Calculated properties

[r2SCAN+D4] As2Se (P-3m1): mean ε2 of the transitions between bands from 800 to 2500 nm = 14.5
[r2SCAN+rVV10] Ag3SbTe4 (C2/m): mean ε2 of the transitions between bands from 800 to 2500 nm = 32.5, mean absorption of a small sphere in water from 700 to 1350 nm = 5.7 μm² per μm³, mean absorption of a small sphere in water from 400 to 700 nm = 14.9 μm² per μm³
[r2SCAN meta-GGA] Sc4Zn3Ga (Im-3m): mean ε2 of the transitions between bands from 800 to 2500 nm = 10.5, mean absorption of a small sphere in water from 700 to 1350 nm = 4.3 μm² per μm³, mean absorption of a small sphere in water from 400 to 700 nm = 15.6 μm² per μm³
[DFT (PBEsol)] Cu2ZrTe3 (C2/m), wavelength: 633, thickness: 10: mean ε2 of the transitions between bands from 800 to 2500 nm = 9.4
[r2SCAN meta-GGA] SmPdZn (P-62m): mean ε2 of the transitions between bands from 800 to 2500 nm = 42.6, mean absorption of a small sphere in water from 700 to 1350 nm = 5.8 μm² per μm³, mean absorption of a small sphere in water from 400 to 700 nm = 21.1 μm² per μm³
[r2SCAN meta-GGA] PdSbSe (P213): mean ε2 of the transitions between bands from 800 to 2500 nm = 33.0, mean absorption of a small sphere in water from 700 to 1350 nm = 6.1 μm² per μm³, mean absorption of a small sphere in water from 400 to 700 nm = 12.6 μm² per μm³
[r2SCAN meta-GGA] TiTa5C5 (C2/m): mean ε2 of the transitions between bands from 800 to 2500 nm = 34.3, mean absorption of a small sphere in water from 700 to 1350 nm = 5.6 μm² per μm³, mean absorption of a small sphere in water from 400 to 700 nm = 14.0 μm² per μm³
[r2SCAN+D4] Sb8Te3 (R-3m): mean ε2 of the transitions between bands from 800 to 2500 nm = 46.0
[r2SCAN meta-GGA] ZrSnTe (P4/nmm): mean ε2 of the transitions between bands from 800 to 2500 nm = 10.0, mean absorption of a small sphere in water from 700 to 1350 nm = 3.2 μm² per μm³, mean absorption of a small sphere in water from 400 to 700 nm = 9.2 μm² per μm³
[r2SCAN meta-GGA] Hf6Co16Ge7 (Fm-3m): mean ε2 of the transitions between bands from 800 to 2500 nm = 43.8, mean absorption of a small sphere in water from 700 to 1350 nm = 4.0 μm² per μm³, mean absorption of a small sphere in water from 400 to 700 nm = 13.0 μm² per μm³
[r2SCAN meta-GGA] Fe4Ni (R-3m): mean ε2 of the transitions between bands from 800 to 2500 nm = 26.5, mean absorption of a small sphere in water from 700 to 1350 nm = 4.8 μm² per μm³, mean absorption of a small sphere in water from 400 to 700 nm = 16.7 μm² per μm³
[r2SCAN meta-GGA] Bi12WO20 (I23): mean ε2 of the transitions between bands from 800 to 2500 nm = 5.7, mean absorption of a small sphere in water from 700 to 1350 nm = 12.72 μm² per μm³, mean absorption of a small sphere in water from 400 to 700 nm = 2.5 μm² per μm³
[r2SCAN+rVV10] Ga3Te (R-3m): mean ε2 of the transitions between bands from 800 to 2500 nm = 57.9, mean absorption of a small sphere in water from 700 to 1350 nm = 2.1 μm² per μm³, mean absorption of a small sphere in water from 400 to 700 nm = 8.2 μm² per μm³
[r2SCAN meta-GGA] V2Mn3Al (Cmmm): mean ε2 of the transitions between bands from 800 to 2500 nm = 23.7, mean absorption of a small sphere in water from 700 to 1350 nm = 5.3 μm² per μm³, mean absorption of a small sphere in water from 400 to 700 nm = 10.9 μm² per μm³
[r2SCAN meta-GGA] V6Mo5Fe (Immm): mean ε2 of the transitions between bands from 800 to 2500 nm = 54.4, mean absorption of a small sphere in water from 700 to 1350 nm = 3.4 μm² per μm³, mean absorption of a small sphere in water from 400 to 700 nm = 10.0 μm² per μm³
[r2SCAN meta-GGA] HfW3N4 (Pm-3m): mean ε2 of the transitions between bands from 800 to 2500 nm = 66.7, mean absorption of a small sphere in water from 700 to 1350 nm = 0.9 μm² per μm³, mean absorption of a small sphere in water from 400 to 700 nm = 18.3 μm² per μm³